DFT results

| Formula | System | Theory | Remark | Result |
|---|---|---|---|---|
| amorphous Al2O3 between TaN(001) electrodes with 4.8 more O per nm² | O atom (bonded to 3 Al at 1.77 to 2.11 Å; 2.1 Å from the defect's centre; 3.4 Å into the amorphous Al2O3 from the electrode's outer plane) at an O vacancy (2.0 Å into the amorphous Al2O3 from the electrode's outer plane) in a stack | PBEsol ΔSCF on r2SCAN geometries | atoms' shifts narrowly missed their lab check; one small model of the interface; the stack has a lower, rebuilt form; includes a wider rearrangement of the stack; the shift's zero is unsure by a few tenths of an eV | O 1s BE shift (reference: mean peak position in defect-free amorphous Al₂O₃, 3–5.5 Å from the metal) -0.12 eV; O 1s core-level shift in the initial-state approximation, referenced to the average over sites 3–5.5 Å from the metal in defect-free a-Al₂O₃ 0.27 eV; screening part of the O 1s XPS chemical shift, measured from the mean line position 3–5.5 Å away from the metal in amorphous Al₂O₃ with the defect absent -0.39 eV |
| clean (1̄11) face of HfO₂ in the monoclinic phase | O atom (bonded to Mo) of intact adsorbed MoOCl4, surface coverage 0.76 nm⁻² | PBEsol ΔSCF on r2SCAN+rVV10 geometries | not checked against measurements; less sure, as electrons probably drifted into a level that the hole pulls down | O 1s BE shift (reference: O attached to Mo in MoOCl₄ vapor) -2.34 eV |
| amorphous In-Ga oxide (In:Ga = 1:5) | O atom (neighbours Ga at 1.88 Å (which has 5 O), Ga at 1.88 Å (5 O), Ga at 1.97 Å (5 O)), defect-free, quenched sample 4 | HSE06 ΔSCF on r2SCAN geometries | not checked against measurements; a learned potential made the glass | O 1s binding energy relative to the average for oxygen in the defect-free film -0.24 eV |
| α-cristobalite SiO2(101) with 4.9 single silanols per nm² | O atom (in C4FeO4; bonded to C; O-C 1.14 Å; one of 2 alike) of the adsorbed product of the step Fe(CO)5 → Fe(CO)4* + CO, coverage 0.61 per nm² | PBEsol ΔSCF on r2SCAN+rVV10 geometries | not checked against measurements; the product may have lower forms; less sure, as electrons probably drifted into a level that the hole pulls down | O 1s CLS relative to gas-phase Fe(CO)₅ (O bonded to C, averaged over 5 atoms) -0.95 eV |
| non-crystalline HfO₂ layer over a non-crystalline InGa₃Zn₂O₈ underlayer | O atom (bonded to 2 Ga at 1.89 to 1.96 Å, 1 In at 2.14 Å and 1 Zn at 2.22 Å; 3.6 Å from the defect's centre; 2.6 Å into the amorphous InGa3Zn2O8 from the interface) at an O vacancy with 2 N in place of 2 O beside it (charge +6; 0.5 Å into the amorphous InGa3Zn2O8 from the interface) in a stack | PBEsol ΔSCF on HSE06 geometries | atoms' shifts narrowly missed their lab check; one small model of the interface; includes a wider rearrangement of the stack; an unsure alignment; atoms move off their sites; the defect has rebonded away from its first site | change in the same atom's O 1s binding energy on introducing the defect 1.62 eV; O 1s initial-state shift referenced to the same atom without the defect 1.80 eV; ΔE_B^final(O 1s), screening term only, vs. the same atom without the defect -0.18 eV |
| Si0.5Ge0.5(100), with OH on each dimer's Si and H on its Ge, on alternate sides of the row | O atom (in O3Ru; bonded to Ru) of reacted RuO4 (split into O2Ru (on Ge and Si), O (on Si) and O (on Ge and Si)), coverage 0.82 per nm² | HSE06 ΔSCF on r2SCAN+rVV10 geometries | not checked against measurements; one random arrangement of the alloy; other products may be lower; less sure, as electrons probably drifted into a level that the hole pulls down | O 1s BE shift (reference: O attached to Ru in RuO₄ vapor) -4.66 eV |
| Si(001) with an overlayer of HfO₂ | O atom (bonded to 2 Hf at 1.94 to 1.96 Å with an angle of 136°; 2.5 Å from the defect's centre; 7.0 Å into the amorphous HfO2 from the other interface) at an O vacancy (charge +2; 6.6 Å into the amorphous HfO2 from the interface) in a stack | r2SCAN ΔSCF on HSE06 geometries | atoms' shifts narrowly missed their lab check; one small model of the interface | O 1s core-level shift with respect to the mean binding energy in the interior of a-HfO₂ without the defect -0.36 eV |
| amorphous Ga2O3 | O atom (neighbours Ga at 1.83 Å (which has 4 O), Ga at 1.92 Å (4 O), Ga at 1.98 Å (5 O); 1.82 Å from the defect) at an O vacancy (charge +2; the missing O was bonded to 3 Ga; nearest metals Ga at 2.0 Å, Ga at 2.2 Å, Ga at 2.6 Å, Ga at 3.1 Å and Ga at 3.4 Å) | LAK ΔSCF on r2SCAN geometries | not checked against measurements; a learned potential made the glass; without the cell's charged background, about 0.2 eV higher per unit of positive charge | O 1s binding energy relative to the average for oxygen in the defect-free film 0.67 eV |